First-principles data

We ran PET-OMat-S (machine-learned potential) on MgNiP (I4/mmm) and found that its Voigt–Reuss–Hill shear modulus is 51.77 GPa, its Young's modulus E in the Hill approximation is 133.7 GPa, its elastic stiffness c11 is 173.4 GPa, its elastic stiffness c12 is 74.37 GPa, its elastic stiffness c13 is 68.93 GPa and its elastic stiffness c33 is 191.1 GPa.